Calculated properties

[transition-state theory on rev-vdW-DF2//r2SCAN+rVV10] clean (110) surface of tungsten, MoCl5 adsorbed on a full inhibitor layer of thiophene (bound by thiophene → C4H4S*; 2.7 per nm²), less one molecule per cell,, 1.48 nm² supercell, gas pressure 10 Pa (remark: not checked against measurements; with estimated vibrations): log10 θ_eq of the intact molecule at 400 °C, neglecting reactions = 0.0
[DD-r2SCAN] diamond-cubic Ge [Fd-3m], interstitial C, in its lowest form at each charge (remark: the spin is unsure): relaxation volume of the defect with charge 0 = 13.2 Å3, lowest (most negative or least positive) strain derivative of the formation energy among defect orientations, (001) biaxial tension, q = 0 = -156 meV/%, upper bound over defect orientations of the formation energy change per unit tensile biaxial strain in the (001) plane, defect charge 0 = 76 meV/%, strain derivative of the defect formation energy for uniaxial stress along [110] (tensile strain positive), charge state 0, minimum over defect orientations = -81 meV/%, strain derivative of the defect formation energy for uniaxial stress along [110] (tensile strain positive), charge state 0, maximum over defect orientations = 80 meV/%
[RPBE] L21 Cu₂TiAl (remark: not checked against measurements): S_F, summed over both spins = 25.8 Å⁻², average Fermi velocity = 4.98 ×10⁵ m/s, density of states at the Fermi level = 0.457 states/(eV atom)
[PBEsol ΔSCF on r2SCAN+rVV10 geometries] Mo(110), with half a layer of O in threefold hollows (2×1), surface Mo atom (bonded to O and 10 Mo, and to Cl of the adsorbate; 1.1 Å below the adsorbate-free surface's top heavy atom; one of 2 alike) beside reacted SiMe3Cl (split into C3H9Si (on O) and Cl (on Mo)), coverage 0.89 per nm² (remark: its lab check passed, but had no case like this; other products may be lower): Fermi-referenced Mo 3d5/2 XPS binding energy calibrated to a single measured peak = 228.00 eV, E_B(Mo 3d5/2) − E_B(substrate Mo 3d5/2) = 0.11 eV
[GGA-PBEsol] BaRu₃Sn₆ [Cmcm], r2SCAN-optimized geometry with lattice parameters c < a < b: ballistic-limit conductance per cross-sectional area, current crossing the (111) plane = 0.298 ×10¹⁵ S/m²
[LAK on r2SCAN geometries] amorphous phase of In-Ga-Zn-O with 1:3:2 cation stoichiometry, O atom (bonded to 2 Ga and 1 Zn at 1.82 to 2.00 Å) (the higher in coupling of 2 such), melt-quench model no. 7, without defects (remark: such values missed their lab check; a learned potential made the glass): ¹⁷O quadrupolar coupling constant C_Q = 5.23 MHz
[r2SCAN-D4//ωB97X-D3(BJ)] gas-phase ion-pair formation e⁻ + IrCp(CO)(SMe2) → IrCp(SMe2)⁻ + CO⁺ + e⁻ (remark: not checked against measurements): thermodynamic threshold energy at 0 K = 16.32 eV
[rev-vdW-DF2] elementary step MoCl₅* + H* → MoCl₄* + HCl* on β-Mo₂N(001) with mixed Mo/N termination (remark: this method puts whole depositions too far uphill): reaction energy E_rxn, non-interacting separate adsorbates = 1.10 eV
[r²SCAN] monoclinic HfO2 [P21/c], interstitial Ru, net spin 1 μB at charge +3 and 2 μB at charge +2 (remark: the spin is unsure; this method missed its lab check): transition level ε(3+/2+) measured from the VBM = 1.13 eV, transition level ε(3+/2+) measured down from the CBM = 3.46 eV
[DFT-LDA] an NbOI2-type monolayer of NbOBr2, at +2% biaxial strain, in a form with no polar shift, on the polar form's lattice (remark: not checked against measurements): relative energy (polar phase set to zero) = 40.34 meV per 8-atom cell
[r2SCAN+rVV10] Si(nPr)Cl3 adsorbed on α-cristobalite SiO2(101) with 2.4 OSiMe3 and 2.4 OH per nm², coverage 0.61 per nm², intact (remark: not checked against measurements; one of several forms of this termination): adsorption energy E_ads (negative = exothermic) = -0.57 eV
[PBEsol + transition-state theory with r2SCAN vibrations] Al8Mo3 [C2/m], 0.2 at.% excess Al, cell with β = 101° (remark: the same calculation in r2SCAN missed its lab check on diffusion in compounds; a lower path may exist): diffusion activation energy Q of Mo in the c direction at 300 °C (net atomic transport, not tracer) = 4.53 eV, log₁₀ of the c-axis Mo diffusivity for net mass transport (not the tracer diffusivity) in cm²/s at 100 °C = -61.9, log₁₀ of the c-axis Mo diffusivity for net mass transport (not the tracer diffusivity) in cm²/s at 300 °C = -40.5, log₁₀ of the c-axis Mo diffusivity for net mass transport (not the tracer diffusivity) in cm²/s at 400 °C = -34.6
[PBEsol + Boltzmann transport with a constant mean free path] ScRu6P4 [P-6m2], r2SCAN structure (remark: not checked against measurements): orbital contribution to the transverse MR ratio (3-axis avg., B·λ = 100 T·nm) = 1.4 %, orbital contribution to the transverse MR ratio (3-axis avg., B·λ = 1000 T·nm) = 49 %, orbital magnetoresistance with field parallel to current (average of three axes, B times mean free path = 100 T nm) = 0.77 %, orbital magnetoresistance with field parallel to current (average of three axes, B times mean free path = 1000 T nm) = 25 %
[PBE0-D3(BJ)//ωB97X-D3(BJ)] gas-phase dissociative electron attachment e⁻ + Ga(iPr)3 → Ga(iPr)2 + iPr⁻ (remark: not checked against measurements): thermodynamic threshold energy at 0 K = 3.01 eV
[r2SCAN on r2SCAN+rVV10 geometries] hydroxylated (001) surface of monoclinic ZrO₂ with 7.5 bridging OH groups per nm², surface O atom (bonded to H and 2 Zr; donating an H bond to O; 0.7 Å below the surface's top heavy atom; one of 4 alike): ground-state Bader charge of O = -1.35 e, Bader charge on core-ionised O, counting the hole's positive charge = -0.83 e
[ωB97X-D3(BJ)] gaseous HfCp2F2, name: bis(cyclopentadienyl)difluorohafnium: q_Hirshfeld(Hf) = 0.63 e, Hirshfeld charge per Cp ligand = -0.01 e, Hirshfeld atomic charge of each F = -0.30 e